First-principles data

| formula | system | method | remark | net s spin on the atom (in its PAW sphere) [electrons] | net p spin on the atom (in its PAW sphere) [electrons] | net d spin on the atom (in its PAW sphere) [electrons] |
|---|---|---|---|---|---|---|
| low-density amorphous InGaZnO4 (5.53 g/cm³) | In atom (neighbours O at 2.07, 2.09, 2.28, 2.37 and 2.37 Å; nearest metal Zn at 3.14 Å; 2.11 Å from the defect) with the most spin in its sphere at an O vacancy (charge +1; the missing O was bonded to 2 In and 1 Zn; nearest metals In at 2.1 Å, In at 2.1 Å, Zn at 2.7 Å, Zn at 3.6 Å and Zn at 3.7 Å) | r2SCAN meta-GGA | a learned potential made the glass; it may ionize in a larger cell; this form is never the stable one in HSE06 | 0.081 | 0.045 | 0.004 |